Task: estimate the DFT (PBE) result for ordered Mg0.5Zn0.5O (space group P3m1, no. 156).
Answer: lowest optical phonon at the zone centre (negative if imaginary) 129.8 cm⁻¹ and mean electronic relative permittivity 3.770

Q: What does DFT (PBEsol) give for NaCu3O2 (space group R-3m, no. 166) (at p = 10 GPa)?
A: The lowest optical phonon at the zone centre (negative if imaginary) is 23.90 cm⁻¹ and the mean electronic relative permittivity is 6.501.

Q: What does PW91 give for ordered Si0.5Ge0.5 (space group Pmma, no. 51) (biaxially strained by +2.4% in the (100) plane, cell otherwise fixed)?
A: The lowest optical phonon at the zone centre (negative if imaginary) is 104.3 cm⁻¹.

Q: What does PET-MAD-S 1.6+D3(BJ) (machine-learned potential) give for ordered RbCaCl2.5Br0.5 (space group Cmmm, no. 65) (with the lattice vectors of Cs2Ca2Cl5Br)?
A: The lowest optical phonon at the zone centre (negative if imaginary) is -73.97 cm⁻¹.